Compound & Case & Functional & Remark & Result \\
\hline
a-In–Ga–Zn–O with cation ratio In:Ga:Zn = 3:1:1 & O atom (neighbours Ga at 1.98 Å (which has 5 O), Zn at 1.99 Å (4 O), In at 2.08 Å (5 O), In at 2.20 Å (6 O)), defect-free, quenched sample 1, 1 eV broadening, energy scale calibrated to ZnO's measured peak & r2SCAN with half a core hole & such values missed their lab check; a learned potential made the glass & E_onset (O K-edge, σ = 0.25 Mb) 531.97 eV; O K-edge absorption centroid position in the 528–548 eV window 539.13 eV; energy of the 1st of 3 peaks in the oxygen K-edge X-ray absorption spectrum 535.6 eV; O K-edge photoabsorption peak location (no. 2 of 3) 540.1 eV; hν at O K-edge XAS peak 3 of 3 545.9 eV \\
amorphous InGaZnO4 & O atom (neighbours Ga at 1.79 Å (which has 4 O), Zn at 1.91 Å (4 O), Zn at 1.93 Å (4 O)), defect-free, quenched sample 5, 1 eV broadening, energy scale calibrated to ZnO's measured peak & LAK with a full core hole on r2SCAN geometries & such values missed their lab check; a learned potential made the glass & E_onset (O K-edge, σ = 0.25 Mb) 531.99 eV; O K-edge absorption centroid position in the 528–548 eV window 538.52 eV; energy of the 1st of 3 peaks in the oxygen K-edge X-ray absorption spectrum 533.4 eV; O K-edge photoabsorption peak location (no. 2 of 3) 535.7 eV; hν at O K-edge XAS peak 3 of 3 537.6 eV \\
a-In–Ga–Zn–O with cation ratio In:Ga:Zn = 1:1:4 & O atom (neighbours Ga at 1.82 Å (which has 4 O), Zn at 1.92 Å (4 O), In at 2.15 Å (4 O); 2.68 Å from the defect) at an O vacancy (charge +2; the missing O was bonded to 2 Ga and 1 Zn; nearest metals Zn at 2.6 Å, Ga at 3.0 Å, Zn at 3.1 Å, Ga at 3.1 Å and In at 3.1 Å), 1 eV broadening, energy scale calibrated to ZnO's measured peak & r2SCAN with a full core hole & such values missed their lab check; a learned potential made the glass; includes a lasting rearrangement of the glass & E_onset (O K-edge, σ = 0.25 Mb) 532.03 eV; O K-edge absorption centroid position in the 528–548 eV window 538.61 eV; energy of the 1st of 2 peaks in the oxygen K-edge X-ray absorption spectrum 535.4 eV; O K-edge photoabsorption peak location (no. 2 of 2) 546.5 eV \\
non-crystalline In-Zn oxide of metal composition In:Zn = 1:1 & O atom (neighbours Zn at 2.04 Å (which has 4 O), In at 2.15 Å (6 O), In at 2.18 Å (6 O), In at 2.41 Å (6 O)), defect-free, quenched sample 4, 1 eV broadening, energy scale calibrated to ZnO's measured peak & r2SCAN with a full core hole & such values missed their lab check; a learned potential made the glass & E_onset (O K-edge, σ = 0.25 Mb) 531.67 eV; O K-edge absorption centroid position in the 528–548 eV window 537.87 eV; energy of the 1st of 3 peaks in the oxygen K-edge X-ray absorption spectrum 534.2 eV; O K-edge photoabsorption peak location (no. 2 of 3) 536.5 eV; hν at O K-edge XAS peak 3 of 3 538.8 eV \\
a-In–Ga–Zn–O with cation ratio In:Ga:Zn = 2:1:2 & O atom (neighbours Ga at 1.78 Å (which has 4 O), Ga at 1.85 Å (4 O), In at 2.16 Å (6 O); 2.92 Å from the defect) at an O vacancy (charge +2; the missing O was bonded to 1 In and 2 Ga; nearest metals Ga at 2.6 Å, In at 2.7 Å, Ga at 2.8 Å, Zn at 3.3 Å and Ga at 3.3 Å), 1 eV broadening, energy scale calibrated to ZnO's measured peak & r2SCAN with half a core hole & such values missed their lab check; a learned potential made the glass & E_onset (O K-edge, σ = 0.25 Mb) 532.50 eV; O K-edge absorption centroid position in the 528–548 eV window 539.18 eV; energy of the 1st of 3 peaks in the oxygen K-edge X-ray absorption spectrum 534.5 eV; O K-edge photoabsorption peak location (no. 2 of 3) 536.3 eV; hν at O K-edge XAS peak 3 of 3 538.0 eV \\
a-In–Ga–Zn–O with cation ratio In:Ga:Zn = 2:2:1 & O atom (neighbours Ga at 1.89 Å (which has 4 O), In at 2.12 Å (6 O), In at 2.31 Å (5 O)), defect-free, quenched sample 1, 1 eV broadening, energy scale calibrated to ZnO's measured peak & r2SCAN with a full core hole & such values missed their lab check; a learned potential made the glass & E_onset (O K-edge, σ = 0.25 Mb) 531.95 eV; O K-edge absorption centroid position in the 528–548 eV window 537.93 eV; energy of the 1st of 2 peaks in the oxygen K-edge X-ray absorption spectrum 533.7 eV; O K-edge photoabsorption peak location (no. 2 of 2) 536.9 eV \\
a-In–Ga–Zn–O with cation ratio In:Ga:Zn = 3:1:2 & O atom (of a hydroxyl; neighbours In at 2.11 Å (which has 5 O), In at 2.14 Å (6 O); H at 0.988 Å; 0.99 Å from the defect) at interstitial H (charge +1; as a hydroxyl; nearest metals In at 2.4 Å, In at 2.6 Å, In at 2.8 Å, In at 2.9 Å and In at 3.4 Å), 1 eV broadening, energy scale calibrated to ZnO's measured peak & r2SCAN with half a core hole & such values missed their lab check; a learned potential made the glass & E_onset (O K-edge, σ = 0.25 Mb) 533.23 eV; O K-edge absorption centroid position in the 528–548 eV window 539.94 eV; energy of the 1st of 3 peaks in the oxygen K-edge X-ray absorption spectrum 535.1 eV; O K-edge photoabsorption peak location (no. 2 of 3) 539.2 eV; hν at O K-edge XAS peak 3 of 3 541.3 eV \\
amorphous In-Ga-Zn oxide (In:Ga:Zn = 1:2:1) & O atom (neighbours Ga at 1.84 Å (which has 4 O), Ga at 1.85 Å (4 O), Zn at 1.99 Å (4 O)), defect-free, quenched sample 1, 1 eV broadening, energy scale calibrated to ZnO's measured peak & LAK with a full core hole on r2SCAN geometries & such values missed their lab check; a learned potential made the glass & E_onset (O K-edge, σ = 0.25 Mb) 532.97 eV; O K-edge absorption centroid position in the 528–548 eV window 538.61 eV; energy of the 1st of 4 peaks in the oxygen K-edge X-ray absorption spectrum 534.7 eV; O K-edge photoabsorption peak location (no. 2 of 4) 536.8 eV; hν at O K-edge XAS peak 3 of 4 542.2 eV; E_peak (O K-edge XAS, peak 4 of 4) 544.6 eV \\
amorphous In2O3 & O atom (neighbours In at 2.05 Å (which has 6 O), In at 2.11 Å (6 O), In at 2.20 Å (6 O), In at 2.23 Å (6 O)), defect-free, quenched sample 4, 1 eV broadening, energy scale calibrated to ZnO's measured peak & LAK with a full core hole on r2SCAN geometries & such values missed their lab check; a learned potential made the glass & E_onset (O K-edge, σ = 0.25 Mb) 532.21 eV; O K-edge absorption centroid position in the 528–548 eV window 538.26 eV; energy of the 1st of 3 peaks in the oxygen K-edge X-ray absorption spectrum 533.9 eV; O K-edge photoabsorption peak location (no. 2 of 3) 537.2 eV; hν at O K-edge XAS peak 3 of 3 538.5 eV \\
amorphous Ga2O3 & O atom (neighbours Ga at 1.82 Å (which has 4 O), Ga at 1.89 Å (4 O), Ga at 2.11 Å (5 O); 2.31 Å from the defect) at an O vacancy (charge +2; the missing O was bonded to 4 Ga; nearest metals Ga at 2.1 Å, Ga at 2.2 Å, Ga at 2.3 Å, Ga at 2.4 Å and Ga at 3.3 Å), 1 eV broadening, energy scale calibrated to ZnO's measured peak & r2SCAN with a full core hole & such values missed their lab check; a learned potential made the glass & E_onset (O K-edge, σ = 0.25 Mb) 532.57 eV; O K-edge absorption centroid position in the 528–548 eV window 538.48 eV; energy of the 1st of 3 peaks in the oxygen K-edge X-ray absorption spectrum 534.3 eV; O K-edge photoabsorption peak location (no. 2 of 3) 538.4 eV; hν at O K-edge XAS peak 3 of 3 545.1 eV \\
non-crystalline In-Ga oxide of metal composition In:Ga = 3:1 & O atom (neighbours Ga at 1.83 Å (which has 4 O), In at 2.11 Å (5 O), In at 2.19 Å (6 O)), defect-free, quenched sample 1, 1 eV broadening, energy scale calibrated to ZnO's measured peak & r2SCAN with a full core hole & such values missed their lab check; a learned potential made the glass & E_onset (O K-edge, σ = 0.25 Mb) 532.05 eV; O K-edge absorption centroid position in the 528–548 eV window 538.32 eV; energy of the 1st of 2 peaks in the oxygen K-edge X-ray absorption spectrum 533.6 eV; O K-edge photoabsorption peak location (no. 2 of 2) 538.9 eV \\
a-In–Ga–Zn–O with cation ratio In:Ga:Zn = 1:1:2 & O atom (neighbours Zn at 1.94 Å (which has 4 O), Zn at 2.02 Å (4 O), Zn at 2.05 Å (4 O), In at 2.14 Å (6 O)), defect-free, quenched sample 4, 1 eV broadening, energy scale calibrated to ZnO's measured peak & r2SCAN with a full core hole & such values missed their lab check; a learned potential made the glass & E_onset (O K-edge, σ = 0.25 Mb) 532.28 eV; O K-edge absorption centroid position in the 528–548 eV window 538.43 eV; energy of the 1st of 3 peaks in the oxygen K-edge X-ray absorption spectrum 534.2 eV; O K-edge photoabsorption peak location (no. 2 of 3) 538.9 eV; hν at O K-edge XAS peak 3 of 3 541.8 eV \\
amorphous In-Ga-Zn oxide (In:Ga:Zn = 2:1:1) & O atom (neighbours Zn at 1.95 Å (which has 4 O), Zn at 2.01 Å (4 O), In at 2.04 Å (4 O), Zn at 2.34 Å (5 O); 3.06 Å from the defect) at an O vacancy (charge 0; the missing O was bonded to 3 In and 1 Zn; nearest metals Zn at 1.7 Å, In at 2.1 Å, In at 2.1 Å, In at 2.6 Å and In at 3.5 Å), 1 eV broadening, energy scale calibrated to ZnO's measured peak & r2SCAN with a full core hole & such values missed their lab check; a learned potential made the glass & E_onset (O K-edge, σ = 0.25 Mb) 531.27 eV; O K-edge absorption centroid position in the 528–548 eV window 538.32 eV; energy of the 1st of 3 peaks in the oxygen K-edge X-ray absorption spectrum 534.6 eV; O K-edge photoabsorption peak location (no. 2 of 3) 537.5 eV; hν at O K-edge XAS peak 3 of 3 540.2 eV \\
a-In–Ga–Zn–O with cation ratio In:Ga:Zn = 1:3:2 & O atom (neighbours Zn at 1.95 Å (which has 4 O), Zn at 2.04 Å (4 O), In at 2.10 Å (5 O), In at 2.14 Å (6 O)), defect-free, quenched sample 2, 1 eV broadening, energy scale calibrated to ZnO's measured peak & LAK with a full core hole on r2SCAN geometries & such values missed their lab check; a learned potential made the glass & E_onset (O K-edge, σ = 0.25 Mb) 531.89 eV; O K-edge absorption centroid position in the 528–548 eV window 538.78 eV; energy of the 1st of 4 peaks in the oxygen K-edge X-ray absorption spectrum 533.6 eV; O K-edge photoabsorption peak location (no. 2 of 4) 536.6 eV; hν at O K-edge XAS peak 3 of 4 540.8 eV; E_peak (O K-edge XAS, peak 4 of 4) 544.6 eV \\
amorphous In-Ga oxide (In:Ga = 1:1) & O atom (neighbours Ga at 1.82 Å (which has 4 O), In at 2.03 Å (6 O), In at 2.16 Å (6 O)), defect-free, quenched sample 4, 1 eV broadening, energy scale calibrated to ZnO's measured peak & r2SCAN with a full core hole & such values missed their lab check; a learned potential made the glass & E_onset (O K-edge, σ = 0.25 Mb) 532.00 eV; O K-edge absorption centroid position in the 528–548 eV window 538.53 eV; energy of the 1st of 4 peaks in the oxygen K-edge X-ray absorption spectrum 533.7 eV; O K-edge photoabsorption peak location (no. 2 of 4) 537.2 eV; hν at O K-edge XAS peak 3 of 4 541.4 eV; E_peak (O K-edge XAS, peak 4 of 4) 546.6 eV \\
amorphous In-Ga-Zn oxide (In:Ga:Zn = 5:1:3) & O atom (of a hydroxyl; neighbours Zn at 2.03 Å (which has 4 O), In at 2.36 Å (6 O), In at 2.39 Å (6 O); H at 0.969 Å; 0.97 Å from the defect) at interstitial H (charge +1; as a hydroxyl; nearest metals Zn at 2.4 Å, In at 2.7 Å, Ga at 2.8 Å, In at 2.8 Å and Zn at 3.0 Å), 1 eV broadening, energy scale calibrated to ZnO's measured peak & r2SCAN with a full core hole & such values missed their lab check; a learned potential made the glass & E_onset (O K-edge, σ = 0.25 Mb) 533.30 eV; O K-edge absorption centroid position in the 528–548 eV window 538.85 eV; energy of the 1st of 2 peaks in the oxygen K-edge X-ray absorption spectrum 535.4 eV; O K-edge photoabsorption peak location (no. 2 of 2) 539.8 eV \\